Simulation summary

NiPt2Cu2Ga [P2/m] by r2SCAN -> mean atomic volume 13 Å³ per atom
CoNiCu [I4mm] by PBEsol (remark: without LO-TO splitting) -> maximum zone-center phonon frequency (no LO-TO splitting) 280 1/cm
Ge4S7O [P1] by r2SCAN -> D_calc 3.171 g/cm^3, average distance from each atom to its closest neighbor 2.099 angstrom, a 5.838 angstrom, b-axis lattice constant 5.866 angstrom, c 8.134 angstrom, mean nearest-neighbour (NN) distance of sulfur for a coordination number of 2 2.226 angstrom
Al4AsBi3 [R3m] by PBEsol -> bulk modulus 48 GPa
Y4AsTe3 [Cmmm] by HSE03 -> calculated bandgap energy 0.0 eV
HfTiN2S [I4mm], (001) in-plane biaxial strain of +1% by AM05 -> mean atomic volume 18 Å³ per atom
MgTiPtPd [F-43m] by HSE06 -> enthalpy of formation -0.9 eV per atom
Zr2VAl3 [R-3m] by HSE06 -> magnetic moment 0.3 μB/atom
IrNi [P4/mmm] by optB86b-vdW -> ρ0λ within the basal plane 4.744 10⁻¹⁶ Ω m², ρλ along the c-axis 5.272 10⁻¹⁶ Ω m²
AuIn [Pnma] by MACE-MPA-0 (machine-learned potential) -> mean atomic volume 22 Å³ per atom
Ag3PS4 [Pmn2_1] by PBEsol (remark: doubtful) -> mean high-frequency relative permittivity 7.868, n∞ (orientational average) 2.805
Be3Zn3S4Te2 [P3m1] by PET-OMat-S (machine-learned potential) -> mean atomic volume 20 Å³ per atom
BaSiF6 [Fm-3m], (001) in-plane biaxial strain of +3% by PBEsol -> strain energy 12.16 meV atom⁻¹, average in-plane normal stress (+ tensile, − compressive) 2.997 GPa
Rb2CdZrO4 [I-4] by PBEsol -> me* 0.52 m0
W3MoS4O4 [Pm], -1% uniaxial strain along [100] by rVV10 -> strain energy 1.401 meV atom⁻¹, σ (uniaxial, tension positive) -2.980 GPa
hexagonal LiO [P6_3/mmc], applied [0001]–[11-20] shear of +4.5% by LDA -> static εr 9
MgCdZn2Se4 [I-42m] by r²SCAN+D3(BJ) -> me* 0.15 m0
KCrO2 [Cmcm] by HSE06 -> calculated bandgap energy 4.8 eV
IrCo3Al4 [P4/mmm] by HSE06 -> enthalpy of formation -0.6 eV per atom
NiAl5 [I4/mcm] by SevenNet-l3i5 (machine-learned potential) -> enthalpy of formation -0.3 eV per atom
MoF5 [C2/c] by HSE06 -> magnetic moment 0.2 μB/atom
Ba2Zn2SiPb [P-6m2] by LDA -> DOS near EF (about ±0.2 eV) 0.388 states/eV per atom
GaAl2N3 [I-4m2], (001) in-plane biaxial strain of -1% by PBEsol -> strain energy 1.896 meV atom⁻¹, average in-plane normal stress (+ tensile, − compressive) -2.772 GPa
SrIr2Ge2 [Fmmm] by HSE06 -> mean atomic volume 19 Å³ per atom